Simulation summary

InP, P-site Ge (Ge_{P}), charge 0, spin 1/2, about C1 symmetry, nucleus: Ge with 4 In at 2.57 to 2.70 Å, part of the defect and with the most spin
functional: HSE06
remark: sensitive to the k-mesh
spin-up minus spin-down electron count in the atom's Voronoi cell: 0.323 electrons
spin-up minus spin-down s occupation in the atom's PAW sphere: 0.002 electrons
integrated p spin density inside the atomic PAW sphere: 0.166 electrons
d-orbital spin population in the atom's PAW sphere: 0.002 electrons

monoclinic HfO2, Hf-site Ta adjacent to O-site C (Ta_{Hf}–C_{O}), charge +2, spin 1/2, on the O site with 3 Hf at a mean 2.08 Å, about C1 symmetry, nucleus: C with 1 O at 1.44 Å, 1 Ta at 2.05 Å and 1 Hf at 2.28 Å, part of the defect and with the most spin
functional: r²SCAN on HSE06 geometries
spin-up minus spin-down electron count in the atom's Voronoi cell: 0.677 electrons

AlN, N-site Sb (Sb_{N}), charge +1, spin 1/2, about C3v symmetry, nucleus: Al with 4 N at 1.85 to 1.95 Å and 1 Al at 2.61 Å, 4.73 Å from the atom with the most spin, mean of 3 alike
functional: r²SCAN on HSE06 geometries
spin-up minus spin-down electron count in the atom's Voronoi cell: 0.007 electrons

zinc-blende GaP in F-43m, vacancy of Ga next to interstitial H, charge -1, spin 1/2, about Cs symmetry, nucleus: Ga with 4 P at 2.35 to 2.38 Å, 2.35 Å from the atom with the most spin
functional: DD-PBE0 on HSE06 geometries
spin-up minus spin-down electron count in the atom's Voronoi cell: 0.005 electrons

rutile TiO2 in P42/mnm, Ag on Ti's site, charge 0, spin 1/2, about D2h symmetry, nucleus: Ti with 6 O at 1.90 to 2.01 Å, 3.6 Å from the atom with the most spin, mean of 4 alike
functional: PBEsol on HSE06 geometries
remark: this charge is never the stable one
spin-up minus spin-down electron count in the atom's Voronoi cell: 0.020 electrons

4H-SiC, O interstitial adjacent to Si-site Sc (O_{i}–Sc_{Si}), 4H polytype, charge +1, spin 1, on the quasi-cubic site of Si, about C1 symmetry, nucleus: C with 3 Si at 1.82 to 1.85 Å and 1 Sc at 2.08 Å, 3.58 Å from the atom with the most spin
functional: r²SCAN on HSE06 geometries
remark: the ground state is unsure
spin-up minus spin-down electron count in the atom's Voronoi cell: 0.124 electrons

ordered Hf0.5Zr0.5O2 in No. 7, Hf-site Y adjacent to Hf-site Mg (Y_{Hf}–Mg_{Hf}), polar orthorhombic phase, Hf and Zr in alternate (001) planes, charge 0, spin 1/2, about C1 symmetry, nucleus: Y with 7 O at 2.14 to 3.00 Å, part of the defect, 4.48 Å from the atom with the most spin
functional: r²SCAN on HSE06 geometries
remark: a lower, rearranged state exists
spin-up minus spin-down electron count in the atom's Voronoi cell: 0.000 electrons

monoclinic ZrO2, H interstitial adjacent to Zr-site Si (H_{i}–Si_{Zr}), charge 0, spin 1/2, about C1 symmetry, nucleus: Si with 3 O at 1.63 to 1.66 Å and 1 Zr at 2.87 Å, part of the defect and with the most spin
functional: r²SCAN on HSE06 geometries
remark: this charge is never the stable one
spin-up minus spin-down electron count in the atom's Voronoi cell: 0.387 electrons

cubic Y2O3, O interstitial adjacent to the H interstitial (O_{i}–H_{i}), charge 0, spin 1/2, about C1 symmetry, nucleus: Y with 7 O at 2.25 to 2.36 Å, 2.25 Å from the atom with the most spin
functional: HSE06
remark: this charge is never the stable one
spin-up minus spin-down electron count in the atom's Voronoi cell: -0.008 electrons
spin-up minus spin-down s occupation in the atom's PAW sphere: -0.002 electrons
integrated p spin density inside the atomic PAW sphere: -0.004 electrons
d-orbital spin population in the atom's PAW sphere: -0.009 electrons
f-orbital spin population in the atom's PAW sphere: 0.001 electrons

argutite (GeO2), vacancy on the O sublattice adjacent to O-site N (V_{O}–N_{O}), charge 0, spin 1/2, about C2v symmetry, nucleus: Ge with 5 O at 1.83 to 1.87 Å, with the most spin
functional: DD-PBE0 on HSE06 geometries
remark: this charge is never the stable one
spin-up minus spin-down electron count in the atom's Voronoi cell: 0.193 electrons

GaAs, Ga-site Au (Au_{Ga}), charge 0, spin 1, about C3v symmetry, nucleus: As with 3 Ga at 2.42 to 2.43 Å and 1 Au at 2.47 Å, 2.47 Å from the atom with the most spin
functional: r²SCAN on HSE06 geometries
remark: the ground state is unsure; sensitive to the k-mesh
spin-up minus spin-down electron count in the atom's Voronoi cell: 0.026 electrons

zircon-type HfSiO4, Hf-site Co (Co_{Hf}), charge -2, spin 3/2, about Cs symmetry, nucleus: Co with 6 O at 2.05 to 2.33 Å, part of the defect and with the most spin
functional: PBEsol on HSE06 geometries
spin-up minus spin-down electron count in the atom's Voronoi cell: 2.676 electrons